DFT results

| compound | system | theory | remark | shortest F-Al distance from the solute [Å] | shortest F-Ta distance from the solute [Å] | Bader charge of the F solute [e] | Voronoi volume of the F solute [Å³] |
|---|---|---|---|---|---|---|---|
| interstitial F at the coincidence interface of IrAl(110) with Ta-terminated WC-type TaN(0001) | most stable site, one solute atom per 1.14 nm², matched at 9:16 surface cells, rotated by 5.9°, TaN strained by -0.4% and -4.2% | DFT (r2SCAN) | an idealized interface, with no sites tried inside the TaN | 1.76 | 2.05 | -0.91 | 10.6 |